DFT results

Calculations on In$_{2}$Sn [P$\bar{3}$m1, #164] with r2SCAN+rVV10, from the Fermi surface yield a mean plasma frequency of 10.10 eV.
With Boltzmann equation in PET-MAD, on a structure that the potential relaxed and DFT didn't, we obtain for YAlO3 [P63cm] (temperature: 300) a share of the lattice thermal conductivity that is tunnelling between modes at 300 K by the Boltzmann equation in a learned potential of 7.00 %, a share of the heat-carrying phonons' scattering that is by four-phonon collisions at 300 K by the Boltzmann equation in a learned potential of 3.0 %, a free path beyond which half of the heat is carried at 300 K by the Boltzmann equation in a learned potential of 32.5 nm, a lattice thermal conductivity along a at 300 K by the Boltzmann equation in a learned potential of 7.77 W/(m K), a lattice thermal conductivity along b at 300 K by the Boltzmann equation in a learned potential of 7.77 W/(m K) and a lattice thermal conductivity along c at 300 K by the Boltzmann equation in a learned potential of 11.32 W/(m K). When YAlO3 (orthorhombic, Pnma) is measured, the thermal conductivity is 11 W/(m K) and the thermal conductivity is 11 W/(m K) (single crystal, 300 K, undoped).
Calculations on AuCHf$_{2}$ [P6$_{3}$/mmc, #194] with r2SCAN yield a density of 14.35 g/cm³, an energy above competing phases of 66 meV/atom, a cohesive energy of 6.72 eV/atom and a states at Fermi level of 0.74 per eV per atom.
Calculations on Mg$_{3}$S$_{4}$V [R$\bar{3}$m, #166] with Boltzmann equation in r2SCAN+rVV10 (remark: without scattering by spins) yield a ratio of the best direction's lattice thermal conductivity to the worst's at 300 K by the Boltzmann equation in r2SCAN of 1.20, a lattice thermal conductivity in its worst direction at 300 K by the Boltzmann equation in r2SCAN of 9.08 W/(m K) and a mean lattice thermal conductivity in r2SCAN with dispersion forces at 300 K of 10.3 W/(m K).
With r2SCAN, we obtain for BaLu2O4 [Pnma] a density of 8.82 g/cm³, an energy above competing phases of -1 meV/atom and a cohesive energy of 6.73 eV/atom.
Calculations on LiCaPO4 [P31c] with r2SCAN, of the electrons alone, at long wavelengths yield a birefringence of 0.005 and a refractive index of 1.633.
Calculations on Ag2ZnSnS4 [I-42m] (temperature: 300) with Boltzmann equation in PET-MAD, on a structure that the potential relaxed and DFT didn't yield a mean lattice thermal conductivity at 300 K by the Boltzmann equation in a learned potential of 1.33 W/(m K), a lattice thermal conductivity in its best direction at 300 K by the Boltzmann equation in a learned potential of 1.49 W/(m K), a lattice thermal conductivity in its worst direction at 300 K by the Boltzmann equation in a learned potential of 0.99 W/(m K), a ratio of the best direction's lattice thermal conductivity to the worst's at 300 K by the Boltzmann equation in a learned potential of 1.50, a mean lattice thermal conductivity with one isotope of each element at 300 K by the Boltzmann equation in a learned potential of 1.34 W/(m K) and a mean width of the phonons, as a share of their frequency, at 300 K by the Boltzmann equation in a learned potential of 4.27 %.
Calculations on MgNiO$_{2}$ [P4/mmm, #123] (temperature: 300) with Boltzmann equation in PET-OMat, on a structure that the potential relaxed and DFT didn't yield a share of the lattice thermal conductivity that is tunnelling between modes at 300 K by the Boltzmann equation in a learned potential of 1.08 %, a share of the heat-carrying phonons' scattering that is by four-phonon collisions at 300 K by the Boltzmann equation in a learned potential of 7.9 %, a free path beyond which half of the heat is carried at 300 K by the Boltzmann equation in a learned potential of 193.6 nm, a lattice thermal conductivity along a at 300 K by the Boltzmann equation in a learned potential of 32.80 W/(m K), a lattice thermal conductivity along b at 300 K by the Boltzmann equation in a learned potential of 32.80 W/(m K) and a lattice thermal conductivity along c at 300 K by the Boltzmann equation in a learned potential of 30.58 W/(m K).
With HSE06, we obtain for HfO$_{8}$W$_{2}$ [Cmmm, #65] a computed band gap of 0.00 eV.
With HSE06, we obtain for O$_{6}$Si$_{2}$Ti [C2, #5] a computed least direct gap of 6.18 eV.
Calculations on Cu3Ta7O19 [P21/m] (temperature: 300) with Boltzmann equation in r2SCAN+U yield a mean width of the phonons, as a share of their frequency, in r2SCAN+U at 300 K of 5.8 % and a share of the lattice thermal conductivity that is tunnelling between modes at 300 K by the Boltzmann equation in r2SCAN+U of 43.10 %.
With r2SCAN+rVV10, we obtain for the (011) surface of BLiO$_{2}$ [Pnma, #62] a surface energy of 0.40 J/m2.